Simulation summary

At the DFT-PBEsol level, tetragonal ordered SrAgSi₀.₅Ge₀.₅ (P4mm, #99) shows a near-Fermi-level density of states (DOS, window half-width ≈ 0.2 eV) of 0.566 states/eV per atom, an isotropic shear modulus μ (Hill approximation) of 26.32 GPa, an E_VRH of 67.13 GPa, an elastic stiffness constant C11 of 94.26 GPa, an elastic stiffness constant C12 of 22.81 GPa and an elastic stiffness constant C13 of 38.15 GPa.